First-principles data

crystal; symmetry; functional; net moment [μB per atom]
rhombohedral Ba2AmTeO6; R-3, no. 148; r2SCAN; 0.60
trigonal LiMnFeF6; P321, no. 150; r2SCAN+U; 0.00
rhombohedral Mn(OH)F; R3m, no. 160; r2SCAN+U+rVV10; 0.00
GdCu4Tl; F-43m; r2SCAN; 0.00
orthorhombic CsHgNpTe3; Cmcm, no. 63; r2SCAN+rVV10; 0.67
La10NiSb5; Pmc21; r2SCAN+rVV10; 0.15
triclinic Fe4Ti2O9; P1, no. 1; r2SCAN+U; 0.33
tetragonal LaGdTl6; P4/mmm, no. 123; r2SCAN; 0.00